Calculated properties

According to RS-DDH, zinc-blende cadmium telluride has a calculated minimum direct energy gap of 1.305 eV. Experimentally, it has a band gap of 1.49 eV (300 K).